Computed values

When V₃AlC₂ (P6₃/mmc, no. 194) is calculated with MACE-MPA-0 (machine-learned potential) (remark: without LO-TO splitting), the top optical phonon is 599 cm-1.
When NaH (Fm-3m) is calculated with PBEsol, the calculated smallest direct gap is 4.510 eV.